Simulation summary

Within TPSS, orthorhombic bismuth niobate (BiNbO4) (space group Cmmm) (remark: doubtful: it includes the strain energy of another functional's geometry) is found to have a heat of formation of -1.91 eV per atom.